compound, symmetry, case, experiment, functional, result
HfSn3S2Se6, "P3m1, no. 156", -, -, PBE+D3(BJ), unit cell dimension a 3.768 angstrom; c 23.98 angstrom
CdCl2-type CoCl2, R-3m, -, "a = 3.544 Å (CdCl2 type), density = 3.36 g/cm³ (hexagonal, 298 K)", rev-vdW-DF2, unit cell dimension a 3.478 angstrom; c 17.13 angstrom; crystal density 3.604 g cm⁻³; average nearest-neighbor distance 2.415 angstrom; mean interlayer distance 5.712 angstrom
ordered Hf0.75Zr0.25O2, "P-42m, no. 111", "In_Zr, on 1 of 4 sublattice sites", -, r²SCAN, "unit cell dimension a 5.086 angstrom; c 5.209 angstrom; doped-site bond distance d_avg, averaged over the 4 nearest neighbours 2.101 angstrom; relative change in volume per atom 0.734 %"
RuCoAl2, "P4/mmm, no. 123", -, -, GGA-PBEsol, unit cell dimension a 2.913 angstrom; c 5.792 angstrom; crystal density 7.228 g cm⁻³; average nearest-neighbor distance 2.505 angstrom; smallest interatomic separation 2.492 angstrom
PdAu2Ag, "P2/m, no. 10", "Mg_Au (next to 2 Ag, 6 Au and 4 Pd), with 12.5% magnesium", -, GGA-PBEsol, "unit cell dimension a 4.862 angstrom; unit cell dimension b 2.862 angstrom; c 4.899 angstrom; doped-site bond distance d_avg, averaged over the 12 nearest neighbours 2.827 angstrom; relative change in volume per atom -0.228 %"
SrLaGaO4, I4mm, -, "SrLaGaO4 (K2NiF4 type, I4/mmm): density = 6.388 g/cm³", GGA-PBEsol, unit cell dimension a 3.841 angstrom; c 12.49 angstrom; crystal density 6.493 g cm⁻³; average nearest-neighbor distance 2.104 angstrom; smallest interatomic separation 1.926 angstrom
Pt2Ga3, -, "(0001) film, slab thickness of about 10 Å", -, GGA-PBEsol, unit cell dimension a 4.254 angstrom; average nearest-neighbor distance 2.564 angstrom; thickness t measured between outermost atomic centres 8.778 angstrom
ZrTiS2Se2, "P-3m1, no. 164", -, -, PBE+D3(BJ), unit cell dimension a 3.542 angstrom; c 11.52 angstrom